low cordierite Mg₂Al₄Si₅O₁₈, Sm-on-Mg substitution, in the growth regime where the defect forms most readily; r2SCAN with HSE06 band edges; formation energy with Fermi level in mid gap: 0.72 eV
Bi2Mg4O9 (space group P-3c1), Li on Mg's site, site 4d at 1/3 2/3 0.31, in equilibrium with the phases into which the crystal would decompose; r2SCAN with HSE06 band edges; formation energy with Fermi level in mid gap: 1.36 eV
Ge(TeO3)2 (space group P21/c), F on O's site, site 4e at 0.27 0.71 0.59, in the growth that favours it most; r2SCAN with HSE06 band edges; formation energy with Fermi level in mid gap: 0.71 eV
ordered Sn₀.₅Ge₀.₅O₂ (space group Cmmm, #65), Sb-on-Ge substitution, in the growth regime where the defect forms most readily; r2SCAN with HSE06 band edges; formation energy with Fermi level in mid gap: -1.28 eV